First-principles data

K3NaTe2O8 [P-3m1] was studied in DFT-PBEsol, where its V/N equals 17.5 Å³/atom.
Within DFT-PBE, triclinic ZrGeSi₂O₈ [P1, no. 1] (remark: doubtful: it includes the strain energy of another functional's geometry) is found to have a ΔE relative to the C2 ordered structure (100% unlike pairs) of -1.162 meV/atom.